First-principles data

[LDA on r²SCAN+rVV10 geometries] unsupported (100) nanosheet comprising 6 cationic layers of orthorhombic Pca21-HfO2, polarization axis c, 1×2 in-plane supercell, no surface passivation, 2 Hf replaced by Nd plus 1 O vacancy per 51 Å², substitution one cation layer below the outermost (remark: the same calculation in r2SCAN+rVV10 missed its lab check; the doped film is only metastable; the doped film is only metastable with the dopants in the middle; includes a rearrangement of a face with the dopants in the middle): dopant segregation energy referenced to the mid-film site, negative when segregation is favored = -0.314 eV per Nd
[HSE06-D3(BJ)//r²SCAN+rVV10] H-terminated Ge(001)-(2×1), neutral In atom on Ge's site, 1.28 nm² supercell (remark: r2SCAN+rVV10 missed its lab check): energy change on moving the atom from the ninth layer to the top layer = -0.08 eV, E_seg(9→2), negative = favourable = -0.06 eV, segregation energy from layer 9 to layer 3 (between dimer rows), negative if favorable = -0.36 eV, ΔE_seg (L9 → L3, sub-dimer-row site), <0 favourable = 0.34 eV, segregation energy from the ninth to the fourth atomic layer (between the dimer rows), negative if favourable = -0.15 eV, E(layer 4, under a dimer row) − E(layer 9) = 0.30 eV
[r²SCAN-D4/SMD//B3LYP-D4] P–O bond cleavage in PO(OH)2-OPO(OH)2 (a cluster model of phosphosilicate glass) by HF2⁻ in aqueous solution, microsolvated by 3 extra waters, 1 mol/L etchant, associative route (remark: this method missed its lab check): relative free energy ΔG of the adduct IM1 at 25 °C (separated reactants taken as zero) = -1.6 kJ/mol
[HSE06 hybrid DFT] β-gallium oxide [C2/m, no. 12], magnesium–gallium complex (Mg(Ga)–Ga(i)), charge +1, spin 1/2, on the Ga site with 6 O at a mean 2.00 Å, about C1 symmetry, nucleus: O with 4 Ga at 1.91 to 2.19 Å, 2.92 Å from the atom with the most spin (remark: this charge is never the stable one): principal component of A(¹⁷O) with the smallest absolute value = -68.3 MHz, intermediate-magnitude principal value of the ¹⁷O hyperfine tensor = -68.3 MHz, principal component of A(¹⁷O) with the largest absolute value = -97.2 MHz, core-polarisation term of the isotropic ¹⁷O HFCC = 6.76 MHz
[RPBE//rev-vdW-DF2] CH3CH2OH* → CH2CH2OH* + H* on Ir(111) with 2.5 Me-amd per nm², 1.61 nm² cell, Me-amd: N,N'-dimethylacetamidinate (remark: any barrier to entering the layer is left out): E_a,app (from the gas-phase reactant) = 1.54 eV
[HSE06 on r²SCAN+rVV10 geometries] perovskite-phase BaTiO3 with Ca occupying 2 of the Ba sites and Zr occupying 2 of the Ti sites in 8 formula units, single SQS, zero stress, space group Cm (remark: not checked against measurements; its symmetry isn't settled): calculated E_g = 3.96 eV
[r²SCAN+rVV10] a free-standing (001) film of 8 cation layers cut from polar orthorhombic (Pca21) Hf0.5Zr0.5O2, polar axis c, Hf and Zr in alternate planes, with 1 × (F⁻ added on the positive face and O replaced by F on the negative face) per 26 Å² cell (remark: not checked against measurements; rough, as the bare film leaves this phase): energy change ΔE on adding charges to the faces of the bare film by uptake of HF and loss of H2O (per pair, negative when favoured) = -1.710 eV
[RPBE//rev-vdW-DF2] CH3C(CH3)NCCH2 adsorbed on Al/Cu-terminated η2-CuAl(001) (axes b < c < a) (remark: the same calculation in rev-vdW-DF2 missed its lab check): energy of formation from CH4(g), NH3(g) and H2(g) = 6.09 eV
[r²SCAN+rVV10] α-cristobalite SiO2(101) with 4.9 single silanols per nm², C atom (in C10H24N3O3W; bonded to N and 3 C; one of 2 alike) of the adsorbed product of the step O-W(NtBu)2(NMe2)* + O3 → O-W(NtBu)2(NMeCH2-OOOH)* (earlier: W(NtBu)2(NMe2)2 binds at O-H and loses NMe2 as HNMe2), coverage 0.61 per nm² (remark: the product may have lower forms): C–N bond length = 1.46 angstrom, bonded C–C distance = 1.53 angstrom, height relative to the topmost heavy atom of the surface before adsorption = 2.6 angstrom
[DFT (PBEsol)] tantalum trialuminide [I4/mmm, no. 139], D0₂₂ lattice at a fixed pressure of 4 GPa, sheared on the (001) plane along [010], other stress components relaxed, stress and strain referenced to the compressed state (remark: past the first instability in r2SCAN): true shear stress at a shear strain of 24.5% = 19.3 GPa, true shear stress at a shear strain of 28% = 19.8 GPa, true shear stress at a shear strain of 31.5% = 19.3 GPa
[harmonic transition-state theory on optB88-vdW//rev-vdW-DF2] reaction Ru(dmpd)2* → Ru(CH3C(CH)CHC(CH2)CH3)(dmpd)* + H* on Ru(10-15) precovered with 11.8 H per nm², 1.69 nm² cell, dmpd: 2,4-dimethylpentadienyl (remark: the same calculation in rev-vdW-DF2 missed its lab check on clean surfaces' barriers; may be too fast, as any rise to the separated fragments isn't counted): log10 of the probability of reaction per impinging gas molecule at 300 °C, provided the layer does not block it = 0.0
[rev-vdW-DF2] fragmentation of adsorbed CH3C(CH3)NCHCH into CH3C(CH3)N and C2H2 adspecies on Al-terminated Ni2Al3(10-11): C-N bond length in the transition state (breaking bond) = 2.31 angstrom, imaginary frequency of the transition state (magnitude, rigid slab) = 111 cm⁻¹, net Bader charge of the adsorbate at the transition state = -2.47 e, zero-point energy contribution to the forward activation barrier = -0.09 eV